Simulation summary

Calculations on rhombohedral iridium selenide (Ir3Se8) (space group R-3) with r2SCAN meta-GGA yield a mass density of 9.21 g cm⁻³, an energy relative to competing phases of -14 meV/atom, a cohesion energy of 4.14 eV per atom and a DOS at the Fermi level of 0.38 per eV per atom.
Calculations on hexagonal Ag2Ga intermetallic (space group P-62m) with MS2 yield a mass density of 9.70 g cm⁻³ and a DOS at the Fermi level of 0.29 per eV per atom.
With r2SCAN meta-GGA, we obtain for orthorhombic calcium gallium oxide (Ca5Ga6O14) (space group Cmc2_1) a mass density of 4.13 g cm⁻³, an energy relative to competing phases of 2 meV/atom and a cohesion energy of 5.28 eV per atom.
With r2SCAN meta-GGA, we obtain for orthorhombic magnesium niobium oxide (MgNb2O6) (space group Pbcn) a mass density of 4.98 g cm⁻³, an energy relative to competing phases of -57 meV/atom and a cohesion energy of 6.51 eV per atom. Measurements on MgNb2O6 (Pbcn) find a density of 5.04 g/cm³ (columbite).